We ran PET-OMAD-S (machine-learned potential) on La2WO6 (space group Ccce, #68) and found that its bulk modulus B0 is 35 GPa. We ran DFT-LDA on Sn4Ge3C (space group P-43m) and found that its bulk modulus B0 is 68 GPa. As measured, PbS (Fm-3m) has a bulk modulus of 52.8 GPa. When lead sulfide (PbS) (space group P63/mmc, #194) is calculated with MACE-MPA-0 (machine-learned potential), the bulk modulus B0 is 48 GPa. When In6Sn (space group C2/m) is calculated with MACE-MPA-0 (machine-learned potential) (remark: doubtful: it relaxed to a cell whose proportions differ from the given one's by over 8%), the bulk modulus B0 is 31 GPa. When GeSSe (space group P3m1, #156) is calculated with rev-vdW-DF2, the bulk modulus B0 is 37 GPa. Experiment gives InN (P63mc) a bulk modulus of 139 GPa (wurtzite, X-ray). When wurtzite indium nitride (space group P63mc, #186) is calculated with optB88-vdW, the bulk modulus B0 is 121 GPa. We ran PET-OMat-S (machine-learned potential) on Ni2Cu3Co3 (space group P-6m2, #187) and found that its bulk modulus B0 is 150 GPa. We ran optB88-vdW on InGaAlSb3 (space group P3m1, #156) and found that its bulk modulus B0 is 42 GPa.